First-principles data

1. single Cl atom adsorbed on Cu(100): RPBE (remark: the same calculation in r2SCAN+rVV10 missed its lab check on barriers) adatom migration barrier for hopping in the most favorable direction 0.004 eV
2. a single H adatom on Ru(0001): r²SCAN+rVV10 (remark: this method missed its lab check on barriers; the program warned about an electronic state) adatom migration barrier for hopping in the most favorable direction 0.146 eV
3. a single Mo adatom on W(110) under 3% of biaxial tension: r²SCAN+rVV10 (remark: not checked against measurements) adatom migration barrier for hopping in the most favorable direction 0.852 eV
4. single copper adatom on Mo(110) whose surface layer is a quarter Al: r²SCAN+rVV10 (remark: not checked against measurements; the added element's arrangement is assumed) adatom migration barrier for hopping in the most favorable direction 0.399 eV
5. a single Ir adatom on Ir(111) with Ag in a quarter of its top layer: GGA-PBEsol (remark: not checked against measurements; the added element's arrangement is assumed) adatom migration barrier for hopping in the most favorable direction 1.748 eV, exchange diffusion barrier with a surface atom 1.305 eV
6. one adsorbed Mo atom on a (0001)-oriented Co substrate compressed by 3% along both in-plane directions: r²SCAN+rVV10 (remark: not checked against measurements) adatom migration barrier for hopping in the most favorable direction 0.169 eV